Simulation summary

aqueous Si-O scission with HF2⁻ as the etching species (Si(OH)F2-OSiH3 cluster for SiO2), 3 added explicit waters, c(etchant) = 1 mol/L, along the associative path
functional: ωB97M-V/C-PCM//B3LYP-D4
remark: this method missed its lab check; in ωB97M-V/SMD it lies below a neighboring minimum, so is no barrier from that side
Gibbs energy of the third transition state relative to the separated reactants (H transfer, 25 °C): 7.2 kJ/mol

aqueous silicon nitride etch step in which water breaks the Si-N bond of the model cluster Si(OH)3-N(SiH3)2 with the help of ethylene diamine, 3 added explicit waters, c(etchant) = 1 mol/L, along the associative path
functional: ωB97M-V/SMD//B3LYP-D4
remark: this method missed its lab check; in ωB97M-V/SMD it lies below a neighboring minimum, so is no barrier from that side
Gibbs energy of the third transition state relative to the separated reactants (Si-N breaks and H transfer, 25 °C): 47.5 kJ/mol

aqueous cleavage of the Si-N bond of Si(NHSiH3)2(OH)-NHSiH3 (a cluster model of silicon nitride) by NH2OH (by its O), 3 added explicit waters, c(etchant) = 1 mol/L, along the associative path
functional: PBE0-D3(BJ)/SMD//B3LYP-D4
remark: this method missed its lab check
Gibbs energy of the third transition state relative to the separated reactants (Si-N breaks, 25 °C): 47.9 kJ/mol
Gibbs energy of the product complex relative to the separated reactants (25 °C): 3.4 kJ/mol

cleavage of the Si–O bond by NH3 in water for the SiF3-OSi(OH)3 cluster model of SiO2, 3 added explicit waters, c(etchant) = 1 mol/L, along the associative path
functional: PBE0-D3(BJ)/SMD//B3LYP-D4
remark: this method missed its lab check; in ωB97M-V/SMD it lies below a neighboring minimum, so is no barrier from that side
Gibbs energy of the third transition state relative to the separated reactants (2 H transfers, 25 °C): 9.9 kJ/mol
Gibbs energy of the fourth transition state relative to the separated reactants (H transfer, 25 °C): 9.6 kJ/mol

aqueous Si-O scission with HF2⁻ as the etching species (SiF3-OSi(OH)3 cluster for SiO2), 3 added explicit waters, c(etchant) = 1 mol/L, along the associative path
functional: LC-ωPBE-D3(BJ)/SMD//B3LYP-D4
remark: this method missed its lab check; in ωB97M-V/SMD it lies below a neighboring minimum, so is no barrier from that side
Gibbs energy of the third transition state relative to the separated reactants (H transfer, 25 °C): -39.6 kJ/mol

aqueous scission of the germanium–oxygen bond in GeCl2(OH)-OGeH3 (a molecular model for GeO2) by HF in the presence of H3O⁺, 3 more waters included explicitly, 1 mol dm⁻³ etchant with its components already associated, proceeds associatively
functional: PBE0-D3(BJ)/SMD//B3LYP-D4
remark: this method missed its lab check; no saddle was found, so a constrained structure stands in for it
Gibbs energy of the third transition state relative to the separated reactants (Ge-O breaks, 25 °C): 29.2 kJ/mol

aqueous cleavage of the Si-Si bond of Si(AsH2)(SiH3)(OH)-SiH3 (a cluster model of silicon with arsenic) by HF2⁻, 3 added explicit waters, c(etchant) = 1 mol/L, along the associative path
functional: ωB97M-V/C-PCM//B3LYP-D4
remark: this method missed its lab check; in ωB97M-V/SMD it lies below a neighboring minimum, so is no barrier from that side
Gibbs energy of the third transition state relative to the separated reactants (3 H transfers, 25 °C): 54.8 kJ/mol

aqueous cleavage of the Si-N bond of Si(NH2)2-NH in the ring Si(NH2)2NH(SiH2NH) (a cluster model of silicon nitride) by F⁻, 3 added explicit waters, c(etchant) = 1 mol/L, along the associative path
functional: LC-ωPBE-D3(BJ)/SMD//B3LYP-D4
remark: this method missed its lab check; in ωB97M-V/SMD it lies below a neighboring minimum, so is no barrier from that side
Gibbs energy of the third transition state relative to the separated reactants (Si-N breaks and H transfer, 25 °C): 23.5 kJ/mol

aqueous Si-Sn scission with HF2⁻ as the etching species (SiH2(OH)-SnH3 cluster for SiGeSn), with 3 extra water molecules treated explicitly, 1 mol L⁻¹ etchant, direct pathway involving no adduct
functional: r2SCAN-D4/SMD//B3LYP-D4
remark: this method missed its lab check; in ωB97M-V/SMD it lies below a neighboring minimum, so is no barrier from that side
Gibbs energy of the third transition state relative to the separated reactants (H transfer, 25 °C): -23.3 kJ/mol

Si-H bond cleavage in Si(GeH3)F2-H (SiGe cluster model) by aqueous OH⁻, 3 added explicit waters, c(etchant) = 1 mol/L, along the associative path
functional: ωB97M-V/SMD//B3LYP-D4
remark: this method missed its lab check; in ωB97M-V/SMD it lies below a neighboring minimum, so is no barrier from that side
Gibbs energy of the third transition state relative to the separated reactants (2 H transfers, 25 °C): 13.2 kJ/mol

cleavage of the Si–O bond by HF in water for the Si(OSiH3)F2-OSiH3 cluster model of SiO2, 4 added explicit waters, c(etchant) = 1 mol/L, along the associative path
functional: r2SCAN-D4/SMD//B3LYP-D4
remark: this method missed its lab check; in ωB97M-V/SMD it lies below a neighboring minimum, so is no barrier from that side
Gibbs energy of the third transition state relative to the separated reactants (H transfer, 25 °C): 28.8 kJ/mol

Si-Si bond cleavage in Si(SiH3)2(OH)-SiH3 (a cluster model of silicon) by F⁻ in aqueous solution, 1 further explicit water, etchant at 1 mol/L, associative path
functional: PBE0-D3(BJ)/SMD//B3LYP-D4
remark: this method missed its lab check; in ωB97M-V/SMD it lies below a neighboring minimum, so is no barrier from that side; with so few waters the separated reactants lie too high, so the etchant seems too reactive
Gibbs energy of the third transition state relative to the separated reactants (H transfer, 25 °C): 16.7 kJ/mol

Ga–O bond rupture by aqueous H3PO4 attack on gallium silicate modeled as the [Ga(OH)3–OSi(OH)3]⁻ cluster, 3 extra explicit H2O, [etchant] = 1 M, incoming ligand coordinates to the metal first
functional: LC-ωPBE-D3(BJ)/SMD//B3LYP-D4
remark: this method missed its lab check; no saddle was found, so a constrained structure stands in for it; includes the metal's uptake of water; the metal may hold too few waters; forms with a further bridge, which can be much lower, were left out
Gibbs energy of the third transition state relative to the separated reactants (Ga-O breaks, 25 °C): -8.5 kJ/mol

cleavage of the Ti–O bond by H3PO4 in water for the Ti(OH)2F-OTi(OH)3 cluster model of TiO2, 3 extra explicit H2O, [etchant] = 1 M, incoming ligand coordinates to the metal first
functional: ωB97M-V/C-PCM//B3LYP-D4
remark: this method missed its lab check; no saddle was found, so a constrained structure stands in for it; includes the metal's uptake of water; the metal may hold too few waters; forms with a further bridge, which can be much lower, were left out
Gibbs energy of the third transition state relative to the separated reactants (Ti-O breaks, 25 °C): 14.1 kJ/mol

aqueous cleavage of the Sb-O bond of Sb(OH)2-OSb(OH)2 (a cluster model of the native oxide of a III-V compound of Sb) by HF, 3 added explicit waters, c(etchant) = 1 mol/L, along the associative path
functional: r2SCAN-D4/SMD//B3LYP-D4
remark: this method missed its lab check; no saddle was found, so a constrained structure stands in for it
Gibbs energy of the third transition state relative to the separated reactants (Sb-O breaks, 25 °C): 1.3 kJ/mol

the aqueous cleavage of the Si-Si bond of SiH2(OH)-Si(SiH3)(GeH3)2 (a cluster model of SiGe) by HF, 3 further explicit waters, etchant at 1 mol/L, associative path
functional: r2SCAN-D4/SMD//B3LYP-D4
remark: this method missed its lab check; in ωB97M-V/SMD it lies below a neighboring minimum, so is no barrier from that side
Gibbs energy of the third transition state relative to the separated reactants (H transfer, 25 °C): 38.5 kJ/mol

aqueous cleavage of the Si-O bond of Si(OPO(OH)2)(OSiH3)2-OSiH3 (a cluster model of SiO2) by water (helped by H3PO4), 3 added explicit waters, c(etchant) = 1 mol/L, along the associative path
functional: r2SCAN-D4/SMD//B3LYP-D4
remark: this method missed its lab check; in ωB97M-V/SMD it lies below a neighboring minimum, so is no barrier from that side
Gibbs energy of the third transition state relative to the separated reactants (Si-O breaks, 25 °C): 30.4 kJ/mol

Si-N bond-breaking reaction in wet etching of silicon nitride (modeled as a Si(OH)3-NHSiH3 cluster) by aqueous OH⁻ with N(CH3)4⁺, 3 more waters included explicitly, 1 mol dm⁻³ etchant with its components already associated, proceeds associatively
functional: LC-ωPBE-D3(BJ)/SMD//B3LYP-D4
remark: this method missed its lab check; in ωB97M-V/SMD it lies below a neighboring minimum, so is no barrier from that side
Gibbs energy of the third transition state relative to the separated reactants (Si-N breaks and H transfer, 25 °C): 30.1 kJ/mol

cleavage of the Ga–As bond by HBr in water for the Ga(OH)2(H2O)-AsH2 cluster model of GaAs, via initial addition of the incoming ligand to the metal, 1 M etchant as a preformed complex, 3 added explicit waters
functional: LC-ωPBE-D3(BJ)/SMD//B3LYP-D4
remark: this method missed its lab check; in ωB97M-V/SMD it lies below a neighboring minimum, so is no barrier from that side; includes the metal's uptake of water; the metal may hold too few waters
Gibbs energy of the third transition state relative to the separated reactants (Ga-As breaks, 25 °C): -16.1 kJ/mol

the aqueous cleavage of the Si-O bond of SiF3-OSi(OH)2F (a cluster model of SiO2) by HF, 3 further explicit waters, etchant at 1 mol/L, associative path
functional: r2SCAN-D4/SMD//B3LYP-D4
remark: this method missed its lab check; in ωB97M-V/SMD it lies below a neighboring minimum, so is no barrier from that side
Gibbs energy of the third transition state relative to the separated reactants (H transfer, 25 °C): -4.3 kJ/mol

aqueous scission of the silicon–oxygen bond in SiF3-OSiH3 (a molecular model for SiO2) by H3PO4 in the presence of H3O⁺, 3 more waters included explicitly, 1 mol dm⁻³ etchant with its components already associated, proceeds associatively
functional: ωB97M-V/SMD//B3LYP-D4
remark: this method missed its lab check; no saddle was found, so a constrained structure stands in for it
Gibbs energy of the third transition state relative to the separated reactants (Si-O breaks, 25 °C): 51.5 kJ/mol

the aqueous cleavage of the Si-Si bond of Si(GeH3)2(OH)-SiH3 (a cluster model of SiGe) by F⁻, 3 further explicit waters, etchant at 1 mol/L, associative path
functional: r2SCAN-D4/SMD//B3LYP-D4
remark: this method missed its lab check; in ωB97M-V/SMD it lies below a neighboring minimum, so is no barrier from that side
Gibbs energy of the third transition state relative to the separated reactants (H transfer, 25 °C): 43.1 kJ/mol

aqueous cleavage of the Si-Si bond of Si(OH)-Si at a corner of a ten-atom cage cut from silicon and capped with H, as on a (111) face (a cluster model of silicon) by water, extra explicit H2O: 3, medium: pure water, mechanism: associative
functional: PBE0-D3(BJ)/SMD//B3LYP-D4
remark: this method missed its lab check; in ωB97M-V/SMD it lies below a neighboring minimum, so is no barrier from that side
Gibbs energy of the third transition state relative to the separated reactants (2 H transfers, 25 °C): 96.1 kJ/mol

cleavage of the Si–Ge bond by HF in water for the Si(GeH3)F2-GeH3 cluster model of SiGe, 3 added explicit waters, c(etchant) = 1 mol/L, along the associative path
functional: r2SCAN-D4/SMD//B3LYP-D4
remark: this method missed its lab check; in ωB97M-V/SMD it lies below a neighboring minimum, so is no barrier from that side
Gibbs energy of the third transition state relative to the separated reactants (2 H transfers, 25 °C): 44.9 kJ/mol